Calculated properties

- PbTiScN (P-3m1), P-3m1 order with 17% unlike pairs: TM (remark: doubtful: it includes the strain energy of another functional's geometry) total energy with respect to the P-3m1 configuration with 0% unlike-atom pairs 6.346 meV/atom